{"compound": "Ga2PSb", "space_group": "I-42d", "system": "As substituting for P, 1 in 10", "method": "DFT-LDA", "remark": "doubtful: it includes the strain energy of another functional's geometry", "energy of substitution [eV]": 0.2}
{"compound": "trigonal Nb₃VGa₂C₂", "space_group": "P3m1", "system": "aluminum-on-gallium substitution (next to 6 Ga, 3 Nb and 3 V), substitution level 1/8", "method": "MACE-MPA-0 (machine-learned potential)", "energy of substitution [eV]": 0.0}
{"compound": "cubic Ba₂TiTaO₆", "space_group": "Fm-3m", "system": "molybdenum-on-tantalum substitution, substitution level 1/4", "method": "DFT (r2SCAN)", "remark": "doubtful", "energy of substitution [eV]": 2.3}
{"compound": "tetragonal Mn₂IrCo₂PtAl₂", "space_group": "P-4m2", "system": "zinc-on-iridium substitution, substitution level 1/4", "method": "DFT (r2SCAN)", "remark": "doubtful: it includes the strain energy of another functional's geometry", "energy of substitution [eV]": 1.7}